First-principles data

Compound	Symmetry	System	Theory	Remark	Result
WSeTe	-	sheet, +3% biaxial strain in its plane	GGA-PBEsol	without LO-TO splitting	highest zone-center phonon 274 cm-1
Ga₂AlPAs₂	Cm	-	vdW-DF-cx	-	electron effective mass 0.08 m_e
NbWS₂Se₂	-	2D sheet, both in-plane lattice constants changed by -1.5%	LDA	doubtful	work function 6.01 eV
Ta₃MoC₄	Pm3̄m	-	GGA-PBE	-	density 12.91 g/cm³; mean distance to the nearest neighbour 2.227 Å; lattice constant a 4.453 Å; mean distance from the Mo site to its 6 nearest neighbours 2.227 Å
GaAl₂N₃	P6₃mc	-	r²SCAN	-	volume 10.7 Å³/atom
AgCuAl₂	Pmm2	+4.5% uniaxial deformation along [001]	r²SCAN	-	longest distance from Ag to its first shell of neighbours 2.960 Å; mean transverse strain -1.397 %
AlTaO4	P-421m	-	GGA-PBE	-	computed smallest direct gap 3.632 eV
Fe₂CoPt	Cmcm	shear strain of +1.5% between the [010] and [100] directions	GGA-PBEsol	-	mean distance to the nearest neighbour 2.425 Å; shortest distance from Pt to its first shell of neighbours 2.520 Å; longest distance from Pt to its first shell of neighbours 2.932 Å